Calculated properties

Within harmonic transition-state theory on r2SCAN+rVV10//rev-vdW-DF2, HCl(ads) + O(ads) → OH(ads) + Cl(ads) on Si/Ti-terminated Ti5Si3(0001) (remark: the same calculation in rev-vdW-DF2 missed its lab check on barriers; run without spin, with rev-vdW-DF2's change with spin added; the program warned about an electronic state; an adsorbed atom has sunk below the surface) is found to have a log10 of the forward reaction rate per site in s⁻¹ at unit coverages and 200 °C of 9.5, a log10 of the forward reaction rate per site in s⁻¹ at unit coverages and 300 °C of 9.9 and a log10 of the forward reaction rate per site in s⁻¹ at unit coverages and 400 °C of 10.3.

Within DFT (r2SCAN), Ga_{Si}-Sn_{Si} in alpha-quartz SiO2 (space group P3221) (most stable geometry for each charge state) (remark: the pair may not be bound; not checked against measurements) is found to have a (0/1-) CTL above the VBM of 0.88 eV, a pressure dependence of the (0/-1) level above EV, d(ET − EV)/dP of 38 meV/GPa and a ∂(E_CBM − ε(0/-1))/∂P of 55 meV/GPa.

Within DFT (PBEsol), diffusion of the pair of substitutional Cl and a vacancy on Rh sites along the Σ3 (112)[1-10] symmetric tilt grain boundary in CsCl-type RhAl (remark: not checked against measurements; a path might leave an antisite behind) is found to have a migration energy along [11-1] of 4.48 eV, a lowest-direction migration energy relative to bulk of 0.55 eV and a migration barrier in the easiest direction minus the bulk's, plus the segregation energy of -1.04 eV.

Within DFT (r2SCAN), Mg-doped Σ9 (114)[1-10] symmetric tilt grain boundary of fcc Ir (Ir substitutional site, 1.8 Å off the boundary plane, 1 solute/1.25 nm²) (remark: this method missed its lab check) is found to have a segregation energy relative to a substitutional site in bulk Ir (negative = favorable segregation) of -0.23 eV.

single-layer AgBiP2S6 with the CuInP2S6 structure (without the polar distortion, at its own equilibrium lattice) was studied in r2SCAN+rVV10 (remark: not checked against measurements; it has no polar well), where its energy difference ΔE vs. the polar structure equals -0.31 meV per 10-atom cell.

an isolated gold adatom supported on monolayer hexagonal BN was studied in r2SCAN+rVV10 (remark: this method missed its lab check on barriers), where its activation energy for adatom hopping along the easiest direction equals 0.100 eV.

Within DFT (r2SCAN), an In atom (bonded to 6 O at 2.07 to 2.48 Å) in amorphous In-Ga-Zn-O (In:Ga:Zn = 4:1:1) (sample 7, generated by quenching, no defect introduced) (remark: such values missed their lab check, which had only other elements; a learned potential made the glass) is found to have a ¹¹⁵In quadrupole coupling C_Q (eQV_zz/h) of -247 MHz and a η (EFG) of 0.88.

Within HISS, V_{O}-H_{i} in Hf1 O4 Zr1 (space group Pc) (2Hf+1Zr-coordinated O site (mean 2.11 Å), net spin polarization 1 μB in the +2 charge state and 0 μB in the +1 charge state, +2 state taken in its metastable configuration) (remark: one charge is never the lowest (negative U); the pair isn't bound at some charges; such values missed their lab check) is found to have a ΔE_rel at q = +2, initial geometry q = +1 of 1.28 eV.